Computed values

- Cu3In2Sn3 in R-3m: WC electronic DOS in a window of about ±0.2 eV centered on the Fermi energy 0.331 states/eV per atom
- CsCl-type lanthanum phosphide: r2SCAN+rVV10 electronic DOS in a window of about ±0.2 eV centered on the Fermi energy 0.262 states/eV per atom, ⟨v<sub>F</sub>⟩ 3.943 10⁵ m/s
- tetragonal Ti<sub>4</sub>O<sub>5</sub> in I4/m, ε<sub>biax</sub> = -1% in the (001) plane: PBEsol electronic DOS in a window of about ±0.2 eV centered on the Fermi energy 0.408 states/eV per atom, E(ε) − E(0) 3.178 meV per atom, average in-plane stress (tensile positive) -5.289 GPa
- YC in P-6m2: SOGGA11 electronic DOS in a window of about ±0.2 eV centered on the Fermi energy 1.089 states/eV per atom, ⟨v<sub>F</sub>⟩ 3.435 10⁵ m/s, ΔE (vs. Cmcm phase) 367.3 meV per atom